crystal; theory; remark; result
a-Sc0.8Nb0.2O1.7/4H-SiC; r2SCAN with hybrid band edges; "a learned potential made the glass; this method failed a lab check: barrier for electrons"; conduction band offset (barrier for electrons) -0.031 eV
Pt(001)/α-silicon nitride-structured Si3N4(10−10) interface; r2SCAN+rVV10 with HSE06 band edges; -; Schottky barrier height for electrons 4.52 eV
interface between Ta and InAlAs2(001); r2SCAN with HSE06 band edges; "this method failed a lab check: a barrier's change between two contacts on one III–V crystal; this method failed a lab check: a barrier's change between two nitrides or other such compounds on Si or Ge"; "Schottky barrier height for electrons 0.51 eV; Schottky barrier height for holes 0.85 eV"
Ru2P on InGaP2(110); r2SCAN with HSE06 band edges; this method failed its lab check; Schottky barrier height for electrons 0.55 eV
interface between CuAl2 and AlGaN2(0001); r2SCAN with HSE06 band edges; this method failed its lab check; "Schottky barrier height for electrons 1.57 eV; Schottky barrier height for holes 2.62 eV"
Pt(111)/LiTaO3(11−20) interface; r2SCAN+rVV10 with HSE06 band edges; -; Schottky barrier height for electrons 2.04 eV
Mo(110)/AlPO4(10−12) interface; r2SCAN+rVV10 with HSE06 band edges; -; Schottky barrier height for electrons 3.12 eV
film of NbAs(001) on SrMg2N2(10-11); r2SCAN+rVV10 with HSE06 band edges; this method failed a lab check: a barrier's change between two metals on one substrate; "Schottky barrier height for electrons 2.40 eV; Schottky barrier height for holes 0.55 eV"
R-3m As(0001) on P63mc ZnS(0001)A [4H polytype]; r2SCAN+rVV10 with HSE06 band edges; this method failed a lab check: a barrier's change between two metals on one substrate; "Schottky barrier height for electrons 2.27 eV; Schottky barrier height for holes 1.17 eV"
P-62m Pd2Si(10-10) on Imm2 SrSi6N8(100); r2SCAN+rVV10 with HSE06 band edges; this method failed a lab check: a barrier's change between two metals on one substrate; "Schottky barrier height for electrons 2.06 eV; Schottky barrier height for holes 2.38 eV"
TiN(100)/BiOI monolayer junction; r2SCAN+rVV10 with HSE06 band edges; this method failed a lab check: a barrier's change between two contacts, against spectra; Schottky barrier height for electrons -0.886 eV
interface between Pd3P and InAlAs2(001); r2SCAN with HSE06 band edges; this method failed its lab check; "Schottky barrier height for electrons 0.65 eV; Schottky barrier height for holes 0.71 eV"
a-TiO2/WS2 monolayer; r2SCAN with hybrid band edges; "a learned potential made the glass; this method failed its lab check"; conduction band offset (barrier for electrons) 0.059 eV
film of NdB6(111) on TlInSe2(110); r2SCAN+rVV10 with HSE06 band edges; "this method failed a lab check: a barrier's change between two metals on one substrate; 4f levels left out"; Schottky barrier height for electrons 0.17 eV
film of Ta2Te3(20-1) on PbTe(100); r2SCAN+rVV10 with HSE06 band edges; this method failed a lab check: a barrier's change between two metals on one substrate; "Schottky barrier height for electrons 0.15 eV; Schottky barrier height for holes 0.05 eV"
a-Al0.7Si0.3O1.2N0.3/WSe2 monolayer; r2SCAN with hybrid band edges; "a learned potential made the glass; this method failed its lab check"; conduction band offset (barrier for electrons) 1.739 eV
film of Pd2Si(10-10) on CaCrO4(100); r2SCAN+rVV10 with HSE06 band edges; this method failed a lab check: a barrier's change between two metals on one substrate; "Schottky barrier height for electrons 0.27 eV; Schottky barrier height for holes 3.29 eV"
a-Ti0.8Al0.2O1.9/GaAs; r2SCAN with hybrid band edges; "a learned potential made the glass; this method failed its lab check"; conduction band offset (barrier for electrons) 0.933 eV
Au(001) on LaGaO3(010) (orthorhombic perovskite structure); r2SCAN+rVV10 with HSE06 band edges; -; Schottky barrier height for electrons 2.65 eV
interface between C49-TiSi2 and Ga2AsP(001); r2SCAN with HSE06 band edges; "this method failed a lab check: a barrier's change between two contacts on one III–V crystal; this method failed a lab check: a barrier's change between two nitrides or other such compounds on Si or Ge"; "Schottky barrier height for electrons 1.23 eV; Schottky barrier height for holes 0.58 eV"
interface between YPb2 and Si(110); r2SCAN with HSE06 band edges; this method failed its lab check; "Schottky barrier height for electrons 0.55 eV; Schottky barrier height for holes 0.57 eV"
AgMg(110)/LiAlO2(100) interface; r2SCAN+rVV10 with HSE06 band edges; -; Schottky barrier height for electrons 2.20 eV
film of CrB4(100) on BiInO3(100); r2SCAN+rVV10 with HSE06 band edges; this method failed a lab check: a barrier's change between two metals on one substrate; Schottky barrier height for electrons 0.76 eV
film of YP(100) on Bi12GeO20(110); r2SCAN+rVV10 with HSE06 band edges; this method failed a lab check: a barrier's change between two metals on one substrate; Schottky barrier height for electrons 0.71 eV